We ran r2SCAN on an O atom (bonded to 3 Ga at 1.84 to 2.03 Å) (the lower in coupling of 2 such) in amorphous Ga2O3 (defect-free, quenched sample 1) (remark: such values missed their lab check; a learned potential made the glass) and found that its ¹⁷O C_Q is 4.04 MHz and its electric field gradient asymmetry parameter is 0.46.
When an O atom (bonded to 3 In at 2.03 to 2.13 Å) in reduced-density amorphous InGaZnO₄ (ρ = 4.75 g cm⁻³) (sample 2, generated by quenching, no defect introduced) is calculated with HSE06 on r2SCAN geometries (remark: such values missed their lab check; a learned potential made the glass), the ¹⁷O C_Q is 6.10 MHz.
We ran HSE06 on r2SCAN geometries on an O atom (bonded to 1 In, 1 Ga and 1 Zn; 3.74 Å from the defect) at interstitial H (charge -1; as H on metal; nearest metals Ga at 1.6 Å, Ga at 1.7 Å, Ga at 2.9 Å, Ga at 3.1 Å and Ga at 3.2 Å) in amorphous In-Ga-Zn oxide (In:Ga:Zn = 1:4:1) (remark: such values missed their lab check; a learned potential made the glass; usually not the lowest form at this charge; the sign means little, as η is near 1) and found that its ¹⁷O C_Q is 5.17 MHz.
When an O atom (bonded to 2 In and 2 Zn at 2.04 to 2.22 Å) in a-InZnO (In:Zn = 2:1) (sample 1, generated by quenching, no defect introduced) is calculated with LAK on r2SCAN geometries (remark: such values missed their lab check; a learned potential made the glass), the ¹⁷O C_Q is 3.32 MHz.
We ran r2SCAN on an O atom (neighbours Ga at 1.89 Å (which has 4 O), Zn at 1.95 Å (4 O), Ga at 1.95 Å (5 O); 2.87 Å from the defect) at an O vacancy (charge +2; the missing O was bonded to 1 In, 1 Ga and 2 Zn; nearest metals Zn at 2.6 Å, Zn at 2.9 Å, Ga at 3.1 Å, In at 3.1 Å and In at 3.4 Å) in amorphous In-Ga-Zn oxide (In:Ga:Zn = 3:1:2) (remark: such values missed their lab check; a learned potential made the glass; includes a lasting rearrangement of the glass) and found that its ¹⁷O C_Q is 6.18 MHz and its electric field gradient asymmetry parameter is 0.40.
We ran LAK on r2SCAN geometries on an O atom (bonded to 3 In; 3.06 Å from the defect) at an O vacancy holding one H (charge +1; as H on metal; the missing O was bonded to 3 In and 1 Ga; nearest metals In at 2.2 Å, In at 2.2 Å, In at 2.3 Å, Ga at 2.4 Å and In at 3.1 Å) in amorphous multicomponent oxide with In, Ga and Zn cations in a mole ratio of 4:1:1 (remark: such values missed their lab check; a learned potential made the glass) and found that its ¹⁷O C_Q is 5.30 MHz.
When an O atom (bonded to 4 In; 2.84 Å from the defect) at interstitial H (charge +1; as a hydroxyl; nearest metals In at 2.6 Å, In at 2.6 Å, In at 2.8 Å, In at 2.9 Å and In at 3.1 Å) in amorphous multicomponent oxide with In, Ga and Zn cations in a mole ratio of 3:1:1 is calculated with HSE06 on r2SCAN geometries (remark: such values missed their lab check; a learned potential made the glass), the ¹⁷O C_Q is 1.90 MHz.
We ran HSE06 on r2SCAN geometries on an O atom (of a hydroxyl; neighbours Zn at 2.12 Å (which has 5 O), Zn at 2.14 Å (4 O), In at 2.25 Å (5 O); H at 0.972 Å; 0.97 Å from the defect) at an O vacancy holding two H (charge +2; as one H on metal and a hydroxyl; the missing O was bonded to 1 In and 3 Zn; nearest metals Zn at 2.0 Å, Zn at 2.3 Å, Zn at 2.4 Å, In at 2.4 Å and Zn at 3.2 Å) in a-InZnO (In:Zn = 1:3) (remark: such values missed their lab check; a learned potential made the glass) and found that its ¹⁷O C_Q is -5.50 MHz and its electric field gradient asymmetry parameter is 0.82.
When an O atom (bonded to 2 Ga and 1 Zn at 1.85 to 2.01 Å) in amorphous Ga-Zn oxide (Ga:Zn = 1:2) (defect-free, quenched sample 2) is calculated with HSE06 on r2SCAN geometries (remark: such values missed their lab check; a learned potential made the glass), the ¹⁷O C_Q is 5.14 MHz.
We ran r2SCAN on an O atom (bonded to 3 In and 1 Zn; 3.20 Å from the defect) at interstitial H (charge +1; as a hydroxyl; nearest metals In at 2.6 Å, In at 2.6 Å, In at 2.7 Å, In at 2.8 Å and In at 2.8 Å) in a-InZnO (In:Zn = 1:1) (remark: such values missed their lab check; a learned potential made the glass; includes a lasting rearrangement of the glass) and found that its ¹⁷O C_Q is -2.47 MHz and its electric field gradient asymmetry parameter is 0.80.
When an O atom (bonded to 1 In and 3 Zn; 2.83 Å from the defect) at an O vacancy (charge 0; the missing O was bonded to 1 In and 3 Zn; nearest metals Zn at 1.5 Å, Zn at 1.7 Å, In at 1.9 Å, Zn at 2.5 Å and Zn at 3.6 Å) in amorphous multicomponent oxide with In, Ga and Zn cations in a mole ratio of 1:1:4 is calculated with HSE06 on r2SCAN geometries (remark: such values missed their lab check; a learned potential made the glass), the ¹⁷O C_Q is 0.51 MHz.
We ran LAK on r2SCAN geometries on an O atom (bonded to 3 Ga; 3.88 Å from the defect) at interstitial H (charge -1; as H on metal; nearest metals Ga at 1.7 Å, Ga at 2.0 Å, Ga at 2.5 Å, Zn at 2.9 Å and Ga at 3.1 Å) in a-GaZnO (Ga:Zn = 5:1) (remark: such values missed their lab check; a learned potential made the glass; usually not the lowest form at this charge) and found that its ¹⁷O C_Q is 5.14 MHz.
When an O atom (bonded to 1 In and 2 Ga; 3.16 Å from the defect) at an O vacancy (charge +2; the missing O was bonded to 1 In, 1 Ga and 2 Zn; nearest metals Zn at 1.9 Å, In at 2.4 Å, Zn at 2.8 Å, Ga at 2.8 Å and Ga at 3.6 Å) in amorphous multicomponent oxide with In, Ga and Zn cations in a mole ratio of 2:1:1 is calculated with LAK on r2SCAN geometries (remark: such values missed their lab check; a learned potential made the glass; includes a lasting rearrangement of the glass), the ¹⁷O C_Q is 5.17 MHz.
When an O atom (bonded to 2 In and 2 Zn at 1.98 to 2.21 Å) in amorphous multicomponent oxide with In, Ga and Zn cations in a mole ratio of 1:1:2 (sample 3, generated by quenching, no defect introduced) is calculated with HSE06 on r2SCAN geometries (remark: such values missed their lab check; a learned potential made the glass), the ¹⁷O C_Q is 2.51 MHz.
We ran r2SCAN on an O atom (bonded to 3 In and 1 Zn; 2.98 Å from the defect) at interstitial H (charge -1; as H on metal; nearest metals Zn at 1.7 Å, In at 2.0 Å, In at 3.0 Å, Zn at 3.1 Å and In at 3.5 Å) in amorphous multicomponent oxide with In, Ga and Zn cations in a mole ratio of 5:1:3 (remark: such values missed their lab check; a learned potential made the glass; usually not the lowest form at this charge) and found that its ¹⁷O C_Q is -3.68 MHz and its electric field gradient asymmetry parameter is 0.40.
When an O atom (bonded to 3 Ga and 1 Zn at 1.85 to 2.34 Å) in amorphous multicomponent oxide with In, Ga and Zn cations in a mole ratio of 1:3:2 (sample 1, generated by quenching, no defect introduced) is calculated with HSE06 on r2SCAN geometries (remark: such values missed their lab check; a learned potential made the glass), the ¹⁷O C_Q is -3.98 MHz.
When an O atom (bonded to 2 Ga and 2 Zn at 1.90 to 2.19 Å) in a-GaZnO (Ga:Zn = 2:1) (sample 1, generated by quenching, no defect introduced) is calculated with r2SCAN with semicore states (remark: such values missed their lab check; a learned potential made the glass), the ¹⁷O C_Q is -3.72 MHz.
When an O atom (bonded to 2 In and 2 Zn at 1.99 to 2.19 Å) in amorphous multicomponent oxide with In, Ga and Zn cations in a mole ratio of 5:1:6 (sample 4, generated by quenching, no defect introduced) is calculated with r2SCAN (remark: such values missed their lab check; a learned potential made the glass), the ¹⁷O C_Q is 2.95 MHz and the electric field gradient asymmetry parameter is 0.16.
When an O atom (bonded to 4 In; 4.00 Å from the defect) at an O vacancy holding one H (charge +1; as H on metal; the missing O was bonded to 3 In; nearest metals In at 1.6 Å, In at 2.2 Å, In at 2.4 Å, In at 3.1 Å and In at 3.8 Å) in amorphous In₂O₃ (a-In₂O₃) is calculated with LAK on r2SCAN geometries (remark: such values missed their lab check; a learned potential made the glass; includes a lasting rearrangement of the glass), the ¹⁷O C_Q is -1.94 MHz.
We ran LAK on r2SCAN geometries on an O atom (bonded to 3 In and 1 Ga; 2.66 Å from the defect) at an O vacancy (charge +2; the missing O was bonded to 3 In; nearest metals In at 1.9 Å, In at 2.3 Å, In at 2.4 Å, In at 3.1 Å and Ga at 3.2 Å) in amorphous In-Ga oxide (In:Ga = 1:1) (remark: such values missed their lab check; a learned potential made the glass) and found that its ¹⁷O C_Q is 1.32 MHz.
When an O atom (bonded to 3 In and 1 Zn at 2.01 to 2.34 Å) in a-InZnO (In:Zn = 5:1) (sample 2, generated by quenching, no defect introduced) is calculated with HSE06 on r2SCAN geometries (remark: such values missed their lab check; a learned potential made the glass), the ¹⁷O C_Q is 2.08 MHz.
We ran LAK on r2SCAN geometries on an O atom (bonded to 1 In and 1 Ga at 1.79 to 2.01 Å) in amorphous multicomponent oxide with In, Ga and Zn cations in a mole ratio of 4:2:3 (sample 4, generated by quenching, no defect introduced) (remark: such values missed their lab check; a learned potential made the glass; the sign means little, as η is near 1) and found that its ¹⁷O C_Q is -4.69 MHz.
When an O atom (bonded to 2 In and 1 Zn; 2.87 Å from the defect) at interstitial H (charge -1; as H on metal; nearest metals Ga at 1.6 Å, In at 2.7 Å, Zn at 2.8 Å, In at 3.1 Å and Ga at 3.5 Å) in amorphous multicomponent oxide with In, Ga and Zn cations in a mole ratio of 2:2:1 is calculated with HSE06 on r2SCAN geometries (remark: such values missed their lab check; a learned potential made the glass; usually not the lowest form at this charge; includes a lasting rearrangement of the glass), the ¹⁷O C_Q is 5.92 MHz.
When an O atom (bonded to 1 In and 2 Ga; 3.86 Å from the defect) at an O vacancy holding one H (charge -1; as H on metal; the missing O was bonded to 3 Ga; nearest metals Ga at 1.4 Å, Zn at 2.0 Å, Ga at 2.3 Å, Zn at 3.0 Å and Ga at 3.2 Å) in amorphous multicomponent oxide with In, Ga and Zn cations in a mole ratio of 1:2:1 is calculated with HSE06 on r2SCAN geometries (remark: such values missed their lab check; a learned potential made the glass; metals trap two of the electrons, and in HSE06 such forms are almost never as stable as charge +1), the ¹⁷O C_Q is 5.95 MHz.